[DFT-r2SCAN] OZn, C-on-O substitution (C(O)), charge -1, Cs symmetry, local vibrational mode: the 3rd highest of 3 (remark: may lie within the host's longitudinal optical band): proportion of the vibrational mode's kinetic energy localised on the carbon of the defect = 0.68, fraction of the mode's kinetic energy on a Zn atom 1.95 Å from the defect's C atom = 0.02, fraction of the mode's kinetic energy on a Zn atom 1.96 Å from the defect's C atom = 0.02, angle of the mode eigenvector to the crystallographic c axis at the defect's carbon atom = 79 deg
[PBEsol on HSE06 geometries] HfO4Si (I4_1/amd), B-on-Si substitution (B(Si)), charge +1, spin 1, about C2v symmetry, nucleus: O with 1 Si at 1.63 Å and 2 Hf at 2.07 to 2.39 Å, 2.82 Å from the atom with the most spin, mean of 2 alike (remark: a lower, rearranged state exists; another electronic state than HSE06's): a_iso(¹⁷O) = 0.08 MHz, ¹⁷O anisotropic hfi parameter (A∥ − a)/2 = 1.27 MHz, Voronoi spin population of the atom = 0.036 electrons
[CCSD(T)//ωB97X-D3(BJ)] the gas-phase dissociative ionization e⁻ + ZnClBr → ZnCl⁺ + Br + 2 e⁻ (remark: not checked against measurements): 0 K thermochemical limit for the reaction = 12.80 eV
[PBE0-D3(BJ)/SMD//B3LYP-D4 with 12 explicit outer waters] reaction [VF4(H2O)2]⁻ + F⁻ ⇌ [VF5(H2O)]²⁻ + H2O in aqueous solution (remark: the same calculation in ωB97M-V/SMD missed its lab check; the method's mean absolute error on like measurements is 2.2 log units): log K for binding at 25 °C = 0.4
[PBEsol + Boltzmann transport with a constant mean free path] HgSr (Pm-3m), at the r2SCAN equilibrium geometry (remark: the same calculation in r2SCAN missed its lab check): Hall carrier concentration n_H at 295 K (from the magnitude of the mean R_H) = 10.9 ×10²² cm⁻³, ratio of Hall mobility to mean free path (in nm) at 295 K = 0.391 cm²/Vs
[a collision-limit estimate on CCSD(T)//PBE0-D3(BJ)] gas-phase reaction Si(OMe)3(iPr-amd) → Si(OMe)3 + iPr-amd, iPr-amd: N,N'-diisopropylacetamidinato (remark: not checked against measurements): log10(k∞,max/s⁻¹) at 200 °C = -25.4, log10(k∞,max/s⁻¹) at 300 °C = -17.2, log10(k∞,max/s⁻¹) at 400 °C = -11.4
[r2SCAN+rVV10] SiH3(NiPr2) on Si0.5Ge0.5(100)-(2×1):H, one H on every dimer atom, not dissociated, surface concentration 0.82E14 cm-2 (remark: one random arrangement of the alloy): surface preparation energy (distortion to the adsorption geometry) = 0.00 eV, E(adsorbate in adsorbed geometry) − E(relaxed free adsorbate) = 0.01 eV, adsorbate-surface interaction energy E_int at the adsorbed geometry = -0.46 eV, adsorption energy contribution from nonlocal vdW correlation = -0.38 eV
[HSE06 at r2SCAN's lattice] diamond (C), H interstitial defect next to Si on a lattice site (H(i)–Si(C)), charge +1, C1 symmetry, local vibrational mode: the 2nd highest of 2: harmonic frequency calculated in the 96-atom host supercell with one k-point = 1902 cm^-1
[DFT-r2SCAN] a-InGaO (In:Ga = 3:1), O atom (bonded to 4 In; 3.64 Å from the defect) at an O vacancy holding two H (charge +2; as one H on metal and a hydroxyl; the missing O was bonded to 1 In and 2 Ga; nearest metals Ga at 1.7 Å, Ga at 2.2 Å, In at 2.4 Å, In at 3.2 Å and Ga at 3.4 Å) (remark: not checked against measurements; a learned potential made the glass; includes a lasting rearrangement of the glass; without the cell's charged background, about 0.2 eV higher per unit of positive charge; with the core hole its sign may differ): initial-state contribution to the O 1s binding energy shift from the average over O atoms in the defect-free film = 0.43 eV, initial-state contribution to the O 1s binding energy shift, referenced to the same atom with no defect present = 0.10 eV
[r2SCAN-D4/SMD//B3LYP-D4 with no outer waters] aqueous-phase ligand substitution step [Mn(NH2OH)(H2O)5]²⁺ + NH2OH ⇄ [Mn(NH2OH)2(H2O)4]²⁺ + H2O, ligand, in any protonation state: hydroxylamine (remark: the same calculation in ωB97M-V/SMD missed its lab check; the method's mean absolute error on like measurements is 8.8 log units): log K for binding at 25 °C = 2.1
[harmonic transition-state theory on RPBE//rev-vdW-DF2] reaction TiCl4* → TiCl3* + Cl* on Si-terminated C54-TiSi2(111) precovered with 5.9 Cl per nm², supercell area of 1.36 nm² (remark: the surface itself rearranges; may be too fast, as any rise to the separated fragments isn't counted): log10 of the reactive sticking coefficient at 300 °C, neglecting site blocking by the layer = -21.8
[optB88-vdW//r2SCAN+rVV10] bare Mo(110), inhibitor layer of 2,2,6,6-tetramethyl-3,5-heptanedione (enol) (bound by Hthd → C11H19O2* + ½ H2), 1.54 nm² cell (remark: r2SCAN+rVV10 missed its lab check on layers' densities and losses): differential reaction energy per molecule between coverages of 0 and 0.7 nm⁻² = -3.49 eV, differential reaction energy per molecule between coverages of 0.7 and 1.3 nm⁻² = -3.58 eV, differential reaction energy per molecule between coverages of 1.3 and 2 nm⁻² = -1.79 eV
[r2SCAN ΔSCF on r2SCAN+rVV10 geometries] α-cristobalite SiO2(101) slab with single (Q3) silanols at a coverage of 4.9 nm⁻², C atom (in C12H31MoN4; bonded to N and 3 C; C-N 1.48 Å, C-C 1.52 to 1.53 Å) of the adsorbed product of the step O-H* + Mo(NtBu)2(NMe2)2 → O-Mo(NtBu)(NHtBu)(NMe2)2*, at a coverage of 0.61/nm² (remark: not checked against measurements; the product may have lower forms): core-level C 1s binding-energy shift (relative to C bonded to N and 3 C in gaseous Mo(NtBu)2(NMe2)2) = 0.11 eV, initial-state part of the C 1s shift (relative to C bonded to N and 3 C in gaseous Mo(NtBu)2(NMe2)2) = 0.60 eV, final-state (screening) part of the C 1s shift (relative to C bonded to N and 3 C in gaseous Mo(NtBu)2(NMe2)2) = -0.49 eV
[DD-RSH-CAM] Al7N8Sc (Cm), Y-on-Sc substitution (Y(Sc)), ordered phase of the alloy: trap level E_t − E_v (2+/1+) = 0.33 eV, trap depth E_c − E_t (2+/1+) = 5.68 eV, trap level E_t − E_v (1+/0) = 1.06 eV, trap depth E_c − E_t (1+/0) = 4.96 eV
[ωB97M-V/SMD//B3LYP-D4] the intermediate in the aqueous oxidation of the Si-H bond of SiH(GeH3)2-H (a cluster model of SiGe) by H2O2, 3 further explicit waters, etchant at 1 mol/L, multistep oxidation; at this point: adduct: Wiberg bond index of the Si–H bond to the leaving group = 0.81, intrinsic atomic orbital partial charge on the central silicon atom = 0.42 e, q_IAO(leaving H) = -0.25 e, Wiberg bond order (WBO) of the new silicon–oxygen bond = 0.27
[r2SCAN+rVV10] β-Si3N4 (0001) surface with NH2 and NH densities of 6.0 and 6.0 nm⁻², respectively, reaction N-SiH2Cl* + N2H4 → N-SiH2(NHNH2)* + HCl (co-reactant's ligand exchange; following N-H* + SiH2Cl2 → N-SiH2Cl* + HCl; the grafted Si is bonded to one NH of the surface), 1.50 nm² supercell: ΔE_ZPE of the intrinsic activation barrier (adsorbed state → TS) = 0.04 eV, ΔZPE of the transition state relative to the separated reactants = 0.10 eV, zero-point energy correction to the adsorption energy before reaction = 0.06 eV
[ωB97X-D3(BJ)] gaseous Si(CF3)2⁻, doublet, anion of: bis(trifluoromethyl)silicon: zero-point vibrational energy (ZPVE) = 0.734 eV
[rev-vdW-DF2] NH2 adsorbed on Cu(111), supercell area of 0.9 nm² (remark: a forced packing, past saturation): average formation energy per adsorbate at a coverage of 14.4 nm⁻², relative to gas-phase NH3 and H2 = 0.83 eV
[DFT-r2SCAN] Ga2O3 in the amorphous state, O atom (bonded to 3 Ga at 1.84 to 1.99 Å), defect-free, melt-quenched sample 4 (remark: such values missed their lab check; a learned potential made the glass): ¹⁷O quadrupole coupling C_Q (eQV_zz/h) = 5.25 MHz, electric-field-gradient (EFG) asymmetry η = 0.46
[LAK on r2SCAN geometries] a-InGaO (In:Ga = 1:2), In atom (bonded to 5 O; 3.47 Å from the defect) at interstitial H (charge -1; as H on metal; nearest metals Ga at 1.5 Å, In at 3.0 Å, In at 3.0 Å, Ga at 3.1 Å and Ga at 3.2 Å) (remark: such values missed their lab check, which had only other elements; a learned potential made the glass; usually not the lowest form at this charge): ¹¹⁵In C_Q = -212 MHz
[ωB97M-V//ωB97X-D3(BJ)] O atom loss from gaseous BiOCl to form BiCl (remark: not checked against measurements): BDE at 0 K = 3.26 eV
[DFT-HSE06] hydrogen-occupied oxygen vacancy (one H) in a-In-Ga-Zn-O, metal atomic ratio In:Ga:Zn = 5:1:3, site average, E_F at the conduction-band edge, referenced to ½O2 and ½H2 (remark: a learned potential made the glass; not checked against measurements; some of its traps are shallow in r2SCAN, and may ionise in a larger cell): charged-state formation energy (q = -1) = 4.90 eV
[scalar-relativistic r2SCAN] Hf–Bi pair (neutral atoms, isolated), lowest electronic state found, classical scattering, repulsive part of the potential, Hf projectile on a stationary Bi target, lab-frame energy (remark: not checked against measurements): nuclear stopping power per unit atomic number density at 185 eV = 558 eV Å², nuclear stopping power per unit atomic number density at 556 eV = 1080 eV Å², nuclear stopping power per unit atomic number density at 1854 eV = 2110 eV Å², nuclear stopping power per unit atomic number density at 5562 eV = 3680 eV Å²
[r2SCAN-D4//ωB97X-D3(BJ)] gaseous Ni(CNMe), name: (methyl isocyanide)nickel (remark: not checked against measurements; the double hybrid and the other functionals disagree): vertical ionization potential = 6.61 eV, EA_ad = 0.43 eV, vertical electron detachment energy of the anion = 0.66 eV